Calculated properties

| compound | space group | case | method | remark | electron band mass [m₀] | experimental value |
|---|---|---|---|---|---|---|
| orthorhombic molybdenum trioxide | - | +5.4% shear strain between [010] and [100] | DFT (LDA) | - | 0.73 | - |
| YInN2 | I4_1/amd | - | LAK | - | 0.21 | - |
| PbCd2SeTe2 | Imm2 | - | mBJ | - | 0.43 | - |
| phosphorus pentafluoride (PF5) | P6_3/mmc | +2.25% shear strain between [1-100] and [0001] | PBEsol+D3(BJ) | - | 0.88 | - |
| GeSi2N4 | Pm | -2.4% biaxial strain in the (100) plane | DFT-PBEsol | doubtful | 0.87 | - |
| 19H-silicon carbide | - | +0.75% biaxial strain in the (11-20) plane | GFN1-xTB (tight binding) | doubtful | 0.63 | unstrained SiC (α, wurtzite, P63mc): electron mass 0.6 m_e |
| TaIrO4 | P2_1/c | - | DFT-PBEsol | doubtful: the gap is so narrow that the bands may be inverted | 0.98 | - |
| ordered Sc0.75In0.25N | R-3m | - | DFT-PBEsol | - | 0.41 | - |
| GeZrO4 | P21/m | - | DFT-PBEsol | - | 1.24 | - |
| Cs4ZnCl6 | Im-3m | - | DFT-PBEsol | - | 0.50 | - |
| Sc2BiAlO6 | P-6m2 | - | DFT (LDA) | doubtful | 1.81 | - |
| rhombohedral perovskite cesium germanium bromide | - | on the lattice of CsGeCl3 | DFT-PBE | - | 0.17 | - |